First-principles data

orthorhombic C1 Ge5 Sn2 (space group Cmm2)
functional: MS2
electronic density of states near the Fermi level (within about 0.4 eV): 0.157 states/eV per atom

Ba2MgCdAu4Zn2 (space group C222)
functional: DFT (PBEsol)
electronic density of states near the Fermi level (within about 0.4 eV): 0.453 states/eV per atom
isotropic shear modulus μ (Hill approximation): 17.24 GPa
Young's modulus (Voigt–Reuss–Hill average): 47.30 GPa
highest phonon frequency at q = 0 for the cell used in the calculation: 245.5 cm^-1
mixing energy relative to BaMgAu2Zn and BaCdAu2Zn in the I-4m2 structure: -2.135 meV/atom
ν (Hill average): 0.372

monoclinic C1 Ge1 Si4 (space group Cm)
functional: HSE06 hybrid DFT
electronic density of states near the Fermi level (within about 0.4 eV): 0.049 states/eV per atom

Hf3Rh6Zn2Ga (space group Immm), at 5 GPa
functional: TM
electronic density of states near the Fermi level (within about 0.4 eV): 0.433 states/eV per atom

cubic Cu2 Pd1 Zn1 (space group Fm-3m)
functional: rSCAN
electronic density of states near the Fermi level (within about 0.4 eV): 0.308 states/eV per atom

orthorhombic C1 Mg1 Sc1 Sn1 Ti1 (space group Pmmm)
functional: HISS
electronic density of states near the Fermi level (within about 0.4 eV): 0.369 states/eV per atom
highest phonon frequency at q = 0 for the cell used in the calculation: 617.8 cm^-1
mixing energy relative to MgSc2CSn and MgTi2CSn in the P4/mmm structure: 40.31 meV/atom

cubic Ni3 Ru1 Si8 (space group Pm-3m), (001) biaxial strain, ε∥ = +2.4%, ε⊥ = 0
functional: HSE06 hybrid DFT
electronic density of states near the Fermi level (within about 0.4 eV): 0.178 states/eV per atom

tetragonal Co2 Lu1 (space group I4_1/amd)
functional: HISS
electronic density of states near the Fermi level (within about 0.4 eV): 0.477 states/eV per atom
spin polarization near the Fermi level: -56.55 %
maximum atom-resolved spin moment: 1.494 μ_B

monoclinic Co1 Pt2 (space group C2/m)
functional: HSE06 hybrid DFT
electronic density of states near the Fermi level (within about 0.4 eV): 0.412 states/eV per atom
spin polarization near the Fermi level: -17.26 %
maximum atom-resolved spin moment: 2.447 μ_B

ZrZn5 (space group P2/m)
functional: SOGGA
electronic density of states near the Fermi level (within about 0.4 eV): 0.381 states/eV per atom

rhombohedral Pt3 S1 Se2 Te3 (space group R3)
functional: r2SCAN meta-GGA
electronic density of states near the Fermi level (within about 0.4 eV): 0.296 states/eV per atom

CaAg2Au3 (space group R3m)
functional: DFT (PBEsol)
electronic density of states near the Fermi level (within about 0.4 eV): 0.360 states/eV per atom
isotropic shear modulus μ (Hill approximation): 35.42 GPa
Young's modulus (Voigt–Reuss–Hill average): 95.84 GPa
highest phonon frequency at q = 0 for the cell used in the calculation: 237.7 cm^-1
mixing energy relative to CaAu5 and CaAg5 in the F-43m structure: -50.41 meV/atom
ν (Hill average): 0.353

monoclinic Mg1 Mo1 Se4 (space group C2/c)
functional: rVV10
electronic density of states near the Fermi level (within about 0.4 eV): 0.409 states/eV per atom

tetragonal In1 Sc4 Te4 Y3 (space group I4mm)
functional: DFT (PBEsol)
electronic density of states near the Fermi level (within about 0.4 eV): 0.899 states/eV per atom
highest phonon frequency at q = 0 for the cell used in the calculation: 268.2 cm^-1

TiTe (space group Pnma)
functional: DFT-LDA
electronic density of states near the Fermi level (within about 0.4 eV): 0.754 states/eV per atom

Sn7Ge3PbSi (space group P3m1)
functional: optPBE-vdW
electronic density of states near the Fermi level (within about 0.4 eV): 0.135 states/eV per atom